tetragonal PZT 50/50 (Pb2ZrTiO6) (No. 123), fixed Ba2ZrTiO6 cell by DFT-PBE => average nearest-neighbour interatomic distance 2.189 angstrom, mean distance between the lead site and the 12 closest atoms 2.929 angstrom
monoclinic B7Hf6Ta (No. 12), fixed Hf6TaC7 cell by DFT-PBE => average nearest-neighbour interatomic distance 2.289 angstrom, mean distance between the boron site and the 6 closest atoms 2.310 angstrom
rhombohedral AlInP2 (No. 160), +2.4% [11-20] uniaxial strain, lateral dimensions fixed by DFT-r2SCAN => average nearest-neighbour interatomic distance 2.438 angstrom, distance from aluminum to the closest atom in its first coordination shell 2.366 angstrom, longest Al bond length in the first coordination shell 2.466 angstrom
Sn3Sb2 (Pn-3m), on the lattice of Sn3As2 by DFT-PBEsol => average nearest-neighbour interatomic distance 2.901 angstrom, mean distance between the antimony site and the 6 closest atoms 2.901 angstrom
monoclinic Ge3O8Si (No. 3), +4.5% [100] uniaxial strain, lateral dimensions fixed by DFT-PBE => average nearest-neighbour interatomic distance 1.862 angstrom, distance from silicon to the closest atom in its first coordination shell 1.812 angstrom, longest Si bond length in the first coordination shell 1.885 angstrom
ZnSiS3 (Cc), +3% uniaxial strain along [001], other dimensions held by DFT-PBEsol => average nearest-neighbour interatomic distance 2.143 angstrom, distance from sulfur to the closest atom in its first coordination shell 2.050 angstrom, longest S bond length in the first coordination shell 2.444 angstrom
trigonal Cu5FeSe6 (No. 156), (0001)-plane biaxial strain: +3%, cell clamped out of plane by DFT-PBEsol => average nearest-neighbour interatomic distance 2.388 angstrom, distance from selenium to the closest atom in its first coordination shell 2.355 angstrom, longest Se bond length in the first coordination shell 2.451 angstrom
orthorhombic NbS8W3 (No. 25), (010)-plane biaxial strain: +3.6%, cell clamped out of plane by r²SCAN+D3(BJ) => average nearest-neighbour interatomic distance 2.437 angstrom, distance from sulfur to the closest atom in its first coordination shell 2.417 angstrom, longest S bond length in the first coordination shell 2.492 angstrom
monoclinic MgPdTe4 (No. 14), (010)-plane biaxial strain: +1%, cell clamped out of plane by DFT-PBEsol => average nearest-neighbour interatomic distance 2.745 angstrom, distance from tellurium to the closest atom in its first coordination shell 2.681 angstrom, longest Te bond length in the first coordination shell 3.017 angstrom
In3AlO6 (R3), +2% biaxial strain in the (10-10) plane, other dimensions held by DFT (LDA) => average nearest-neighbour interatomic distance 2.004 angstrom, distance from oxygen to the closest atom in its first coordination shell 1.919 angstrom, longest O bond length in the first coordination shell 2.307 angstrom
TaNb3V2C3 (Cm), +6.75% shear strain between [001] and [010] by DFT-PBEsol => average nearest-neighbour interatomic distance 2.077 angstrom, distance from niobium to the closest atom in its first coordination shell 2.126 angstrom, longest Nb bond length in the first coordination shell 2.222 angstrom
orthorhombic CsGaSeTe (No. 25), fixed CsScSeTe cell by DFT-PBE => average nearest-neighbour interatomic distance 2.870 angstrom, mean distance between the gallium site and the 4 closest atoms 2.681 angstrom
cubic cesium lead fluoride, (001)-plane biaxial strain: +1.5%, cell clamped out of plane by DFT-PBE => average nearest-neighbour interatomic distance 2.673 angstrom, distance from cesium to the closest atom in its first coordination shell 3.491 angstrom, longest Cs bond length in the first coordination shell 3.517 angstrom
WMo2N3 (P-3m1), -3% uniaxial strain along [1-100], other dimensions held by DFT-PBEsol => average nearest-neighbour interatomic distance 2.140 angstrom, distance from nitrogen to the closest atom in its first coordination shell 2.133 angstrom, longest N bond length in the first coordination shell 2.159 angstrom
RhCo3 (Pmm2), +3% uniaxial strain along [001], other dimensions held by DFT-PBE => average nearest-neighbour interatomic distance 2.540 angstrom, distance from cobalt to the closest atom in its first coordination shell 2.527 angstrom, longest Co bond length in the first coordination shell 2.713 angstrom
tetragonal AgF6PdRb2 (No. 139), -3% [001] uniaxial strain, lateral dimensions fixed by DFT-PBEsol => average nearest-neighbour interatomic distance 2.253 angstrom, distance from silver to the closest atom in its first coordination shell 2.199 angstrom, longest Ag bond length in the first coordination shell 2.251 angstrom
trigonal lanthanum yttrium oxide (LaYO3) (No. 156), fixed LaScO3 cell by DFT-PBE => average nearest-neighbour interatomic distance 2.294 angstrom, mean distance between the yttrium site and the 4 closest atoms 2.202 angstrom
monoclinic O4VW (No. 7), fixed TiVO4 cell by DFT-PBEsol => average nearest-neighbour interatomic distance 1.880 angstrom, mean distance between the tungsten site and the 6 closest atoms 1.964 angstrom
LaMnGa2 (P4/mmm), +2.4% biaxial strain in the (001) plane, other dimensions held by DFT-PBEsol => average nearest-neighbour interatomic distance 2.814 angstrom, distance from manganese to the closest atom in its first coordination shell 2.722 angstrom, longest Mn bond length in the first coordination shell 2.722 angstrom
trigonal As2Ge2O5 (No. 164), fixed Ge2V2O5 cell by rev-vdW-DF2 => average nearest-neighbour interatomic distance 2.102 angstrom, mean distance between the arsenic site and the 6 closest atoms 2.016 angstrom
trigonal C2K2Pt (No. 164), (0001)-plane biaxial strain: +2%, cell clamped out of plane by DFT-PBE => average nearest-neighbour interatomic distance 2.147 angstrom, distance from platinum to the closest atom in its first coordination shell 1.973 angstrom, longest Pt bond length in the first coordination shell 1.973 angstrom
Ca2NBr (R-3m), +2.25% biaxial strain in the (0001) plane, other dimensions held by DFT-PBEsol => average nearest-neighbour interatomic distance 2.627 angstrom, distance from bromine to the closest atom in its first coordination shell 3.088 angstrom, longest Br bond length in the first coordination shell 3.088 angstrom
orthorhombic SSe2TeZn4 (No. 25), +2% [100] uniaxial strain, lateral dimensions fixed by DFT-PBEsol => average nearest-neighbour interatomic distance 2.445 angstrom, distance from zinc to the closest atom in its first coordination shell 2.377 angstrom, longest Zn bond length in the first coordination shell 2.596 angstrom
rhombohedral AlLa2O6Sc (No. 148), +1% [1-100] uniaxial strain, lateral dimensions fixed by DFT-PBEsol => average nearest-neighbour interatomic distance 2.027 angstrom, distance from lanthanum to the closest atom in its first coordination shell 2.385 angstrom, longest La bond length in the first coordination shell 2.454 angstrom
NaLi7O4 (Cm), +1% biaxial strain in the (010) plane, other dimensions held by DFT-PBEsol => average nearest-neighbour interatomic distance 1.955 angstrom, distance from oxygen to the closest atom in its first coordination shell 1.876 angstrom, longest O bond length in the first coordination shell 2.317 angstrom
orthorhombic hafnium titanate (HfTiO4) (No. 47), +1.5% [010] uniaxial strain, lateral dimensions fixed by DFT-r2SCAN => average nearest-neighbour interatomic distance 2.011 angstrom, distance from oxygen to the closest atom in its first coordination shell 1.996 angstrom, longest O bond length in the first coordination shell 2.116 angstrom
tetradymite-type Sb2SeTe2 (R-3m), +1.5% biaxial strain in the (0001) plane, other dimensions held by PBE+D3(BJ) => average nearest-neighbour interatomic distance 3.006 angstrom, distance from tellurium to the closest atom in its first coordination shell 3.003 angstrom, longest Te bond length in the first coordination shell 3.003 angstrom
orthorhombic FeGeSi (No. 65), (001)-plane biaxial strain: -3%, cell clamped out of plane by DFT-PBEsol => average nearest-neighbour interatomic distance 2.381 angstrom, distance from iron to the closest atom in its first coordination shell 2.326 angstrom, longest Fe bond length in the first coordination shell 2.493 angstrom
orthorhombic Hf2O6PbSr (No. 25), +2.25% shear, axes [010] and [100] by DFT-PBE => average nearest-neighbour interatomic distance 2.166 angstrom, distance from lead to the closest atom in its first coordination shell 2.538 angstrom, longest Pb bond length in the first coordination shell 2.572 angstrom
orthorhombic C2Nb2STa2Te (No. 25), +3% [010] uniaxial strain, lateral dimensions fixed by DFT-PBE => average nearest-neighbour interatomic distance 2.406 angstrom, distance from carbon to the closest atom in its first coordination shell 2.246 angstrom, longest C bond length in the first coordination shell 2.407 angstrom
orthorhombic HfO8Si2Zr (No. 25), fixed HfZrTi2O8 cell by DFT-PBEsol => average nearest-neighbour interatomic distance 1.938 angstrom, mean distance between the silicon site and the 4 closest atoms 1.900 angstrom
PbS2Se2Zr, sheet by DFT-PBEsol => average nearest-neighbour interatomic distance 2.600 angstrom, height difference Δz between the highest and lowest atoms 3.217 angstrom, a-axis lattice constant 3.693 angstrom, b 6.707 angstrom, mean distance between the lead site and the 6 closest atoms 2.812 angstrom